transition-state theory on HSE06-D3(BJ)//r2SCAN+rVV10 predicts that the reaction MoO2Cl2 → MoO2Cl* + Cl* at a full inhibitor layer of (dimethylamino)trimethylsilane (bound by SiMe3(NMe2) + H* → SiC3H9* + C2H7N; 3.1 per nm²) on hydroxylated monoclinic HfO2(-111), with 2.3 terminal OH and 2.3 bridging OH per nm² (1.31 nm² cell, gas at 10 Pa) (remark: not checked against measurements; from a constrained structure, not a true saddle; the top may be a constrained point on the way into the layer; the top of the way in, as none of the reaction's own was located; with estimated vibrations) has an Arrhenius parameter E_a for the rate constant from the adsorbed state at 400 °C of 0.70 eV, a log10 k_fwd (k_fwd in s⁻¹, adsorbed reactant) at 400 °C of 5.9 and a log10(r_fwd / s⁻¹) per site at 400 °C, reverse reaction neglected of -3.6.